At the PBEsol on HSE06 geometries level, an O–Ca defect pair (O_N–Ca_Al) in Al1 N1 (charge +1, spin 1/2, about C1 symmetry, nucleus: Al with 4 N at 1.86 to 1.94 Å, 1.94 Å from the atom with the most spin) (remark: the isotropic part lacks core polarization) shows an isotropic ²⁷Al HFCC of -14.9 MHz and a b(²⁷Al) = (A∥ − A_iso)/2 of 0.72 MHz.